Computed values

We ran TM on PtHf2Se3Te3 [Cm, monoclinic] (ε_[010] = -1%, uniaxial) and found that its calculated lowest direct bandgap is 0.410 eV.
When CrMo2W [F-43m, cubic] ((001) plane strained biaxially by -1.5%) is calculated with sX-LDA, the calculated E_gap is 0.00 eV.
We ran HSE06 on In2AuAsTe2 [I-4m2, tetragonal] and found that its average volume per atom is 31.6 Å³ per atom.
We ran r2SCAN on Pb2AlNaO6 [R3, rhombohedral] and found that its calculated E_gap is 1.00 eV.
When Zn3Mg3SSe2Te3 [Pm, monoclinic] is calculated with PBEsol0, the calculated E_gap is 2.83 eV.
We ran r2SCAN on MgCuCaSi2 [I-4m2, tetragonal] and found that its average volume per atom is 18.4 Å³ per atom.
When CdTiRuIr [Imm2] is calculated with r2SCAN, the unit-cell parameter a is 4.430 Å, the lattice constant b is 4.431 Å, the cell length c is 6.272 Å, the theoretical density is 12.23 g/cm³, the average nearest-neighbour interatomic distance is 2.714 Å and the avg. distance from Cd to its 8 NNs is 2.714 Å.
When Ni6TiZr [Cmmm, orthorhombic] is calculated with PBEsol, the bulk modulus is 199 GPa.
We ran PBEsol on W2GaAlSc2O12 [P-3, trigonal] and found that its heat of formation is -2.58 eV/atom.
When PdRb2F2Cl2 [Pmm2, orthorhombic] is calculated with PET-MAD-S 1.6 (machine-learned potential) (remark: without LO-TO splitting), the highest Γ-point phonon frequency is 438 cm-1.
We ran PBEsol+D3(BJ) on CsLi2P [R-3m] and found that its heat of formation is -0.64 eV/atom.
We ran GLLB-SC on CdBa2S3 [Immm, orthorhombic] (remark: doubtful) and found that its orientationally averaged effective hole mass (harmonic average) is 0.933 mₑ.